Computed values

| Crystal | System | Theory | Remark | Result |
|---|---|---|---|---|
| gaseous ICl2 | name: iodine dichloride | binary-encounter-Bethe (BEB) theory on Hartree-Fock orbitals with an ωB97M-V threshold | not checked against measurements; its ionization threshold is unsure | peak total electron-impact ionization cross section 10.9 Å²; electron energy at the peak of the ionization cross section 66 eV |
| gaseous GaH2(PH3) | name: dihydrido(phosphine)gallium | binary-encounter-Bethe (BEB) theory on Hartree-Fock orbitals with an ωB97M-V threshold | not checked against measurements | peak total electron-impact ionization cross section 9.03 Å²; electron energy at the peak of the ionization cross section 61 eV |
| gaseous MgF | name: magnesium monofluoride | binary-encounter-Bethe (BEB) theory on Hartree-Fock orbitals with an ωB97M-V threshold | not checked against measurements | peak total electron-impact ionization cross section 3.82 Å²; electron energy at the peak of the ionization cross section 64 eV |
| gaseous Si(NCO)4 | name: tetrakis(isocyanato)silane | binary-encounter-Bethe (BEB) theory on Hartree-Fock orbitals with an ωB97M-V threshold | not checked against measurements | peak total electron-impact ionization cross section 17.4 Å²; electron energy at the peak of the ionization cross section 96 eV |
| gaseous Mo(allyl)(CO) | name: (allyl)(carbonyl)molybdenum | binary-encounter-Bethe (BEB) theory on Hartree-Fock orbitals with an ωB97M-V threshold | not checked against measurements; Hartree-Fock's electronic state may differ from DFT's; a ground state's spin is unsure | peak total electron-impact ionization cross section 16.4 Å²; electron energy at the peak of the ionization cross section 74 eV |
| gaseous GeH3(tBu) | name: (tert-butyl)germane | binary-encounter-Bethe (BEB) theory on Hartree-Fock orbitals with an ωB97M-V threshold | not checked against measurements | peak total electron-impact ionization cross section 15.1 Å²; electron energy at the peak of the ionization cross section 70 eV |
| gaseous GeCl3(Me-amd) | name: trichloro(N,N'-dimethylacetamidinato)germane | binary-encounter-Bethe (BEB) theory on Hartree-Fock orbitals with an ωB97M-V threshold | not checked against measurements | peak total electron-impact ionization cross section 25.2 Å²; electron energy at the peak of the ionization cross section 74 eV |
| gaseous AlCl(OH2) | name: aquachloroaluminium | binary-encounter-Bethe (BEB) theory on Hartree-Fock orbitals with an ωB97M-V threshold | not checked against measurements | peak total electron-impact ionization cross section 9.10 Å²; electron energy at the peak of the ionization cross section 62 eV |
| gaseous ReS | name: rhenium monosulfide | binary-encounter-Bethe (BEB) theory on Hartree-Fock orbitals with an ωB97M-V threshold | not checked against measurements; Hartree-Fock's electronic state may differ from DFT's; a ground state's spin is unsure | peak total electron-impact ionization cross section 9.90 Å²; electron energy at the peak of the ionization cross section 58 eV |
| gaseous MoCl2Br3 | name: tribromodichloromolybdenum | binary-encounter-Bethe (BEB) theory on Hartree-Fock orbitals with an ωB97M-V threshold | not checked against measurements; its ionization threshold is unsure; Hartree-Fock's electronic state may differ from DFT's | peak total electron-impact ionization cross section 20.9 Å²; electron energy at the peak of the ionization cross section 68 eV |
| gaseous CoMe(CO)4 | name: tetracarbonyl(methyl)cobalt | binary-encounter-Bethe (BEB) theory on Hartree-Fock orbitals with an ωB97M-V threshold | not checked against measurements; its ionization threshold is unsure; Hartree-Fock's electronic state may differ from DFT's | peak total electron-impact ionization cross section 15.5 Å²; electron energy at the peak of the ionization cross section 102 eV |
| gaseous MoF | name: molybdenum monofluoride | binary-encounter-Bethe (BEB) theory on Hartree-Fock orbitals with an ωB97M-V threshold | not checked against measurements; Hartree-Fock's electronic state may differ from DFT's | peak total electron-impact ionization cross section 6.17 Å²; electron energy at the peak of the ionization cross section 80 eV |
| gaseous InBr2 | name: indium dibromide | binary-encounter-Bethe (BEB) theory on Hartree-Fock orbitals with an ωB97M-V threshold | not checked against measurements | peak total electron-impact ionization cross section 11.8 Å²; electron energy at the peak of the ionization cross section 64 eV |
| gaseous AlHMe2 | name: hydridodimethylaluminium (DMAH) | binary-encounter-Bethe (BEB) theory on Hartree-Fock orbitals with an ωB97M-V threshold | not checked against measurements | peak total electron-impact ionization cross section 9.65 Å²; electron energy at the peak of the ionization cross section 66 eV |
| gaseous (SiF3)2O | name: hexafluorodisiloxane | binary-encounter-Bethe (BEB) theory on Hartree-Fock orbitals with an ωB97M-V threshold | - | peak total electron-impact ionization cross section 10.2 Å² |
| gaseous AlF(OH)2 | name: fluorodihydroxoaluminium | binary-encounter-Bethe (BEB) theory on Hartree-Fock orbitals with an ωB97M-V threshold | not checked against measurements | peak total electron-impact ionization cross section 6.58 Å²; electron energy at the peak of the ionization cross section 98 eV |
| gaseous Si(OH)2(OMe)2 | name: dihydroxydimethoxysilane | binary-encounter-Bethe (BEB) theory on Hartree-Fock orbitals with an ωB97M-V threshold | not checked against measurements | peak total electron-impact ionization cross section 13.9 Å²; electron energy at the peak of the ionization cross section 90 eV |
| gaseous MoCp(CO)3 | name: tricarbonyl(cyclopentadienyl)molybdenum | binary-encounter-Bethe (BEB) theory on Hartree-Fock orbitals with an ωB97M-V threshold | not checked against measurements; its ionization threshold is unsure; Hartree-Fock's electronic state may differ from DFT's | peak total electron-impact ionization cross section 22.8 Å²; electron energy at the peak of the ionization cross section 82 eV |
| gaseous POF3 | name: phosphoryl fluoride | binary-encounter-Bethe (BEB) theory on Hartree-Fock orbitals with an ωB97M-V threshold | not checked against measurements | peak total electron-impact ionization cross section 6.12 Å²; electron energy at the peak of the ionization cross section 117 eV |
| gaseous SiCpF2 | name: (cyclopentadienyl)difluorosilicon | binary-encounter-Bethe (BEB) theory on Hartree-Fock orbitals with an ωB97M-V threshold | not checked against measurements | peak total electron-impact ionization cross section 14.5 Å²; electron energy at the peak of the ionization cross section 82 eV |
| gaseous SnH3(tBu) | name: (tert-butyl)trihydridotin | binary-encounter-Bethe (BEB) theory on Hartree-Fock orbitals with an ωB97M-V threshold | not checked against measurements | peak total electron-impact ionization cross section 15.7 Å²; electron energy at the peak of the ionization cross section 68 eV |
| gaseous Ru(allyl)2(CO)2 | name: bis(allyl)dicarbonylruthenium | binary-encounter-Bethe (BEB) theory on Hartree-Fock orbitals with an ωB97M-V threshold | not checked against measurements; Hartree-Fock's electronic state may differ from DFT's | peak total electron-impact ionization cross section 24.4 Å²; electron energy at the peak of the ionization cross section 80 eV |
| gaseous MoCl(CO)5 | name: pentacarbonylchloromolybdenum | binary-encounter-Bethe (BEB) theory on Hartree-Fock orbitals with an ωB97M-V threshold | not checked against measurements; Hartree-Fock's electronic state may differ from DFT's | peak total electron-impact ionization cross section 20.1 Å²; electron energy at the peak of the ionization cross section 88 eV |
| gaseous [NbF5]2 | name: niobium pentafluoride dimer | binary-encounter-Bethe (BEB) theory on Hartree-Fock orbitals with an ωB97M-V threshold | not checked against measurements; its ionization threshold is unsure; Hartree-Fock's electronic state may differ from DFT's | peak total electron-impact ionization cross section 15.2 Å²; electron energy at the peak of the ionization cross section 129 eV |